Simulation summary

Compound  Symmetry  Method  Volume [Å³ per atom]
WGeSi  P-62m  HSE06  15.1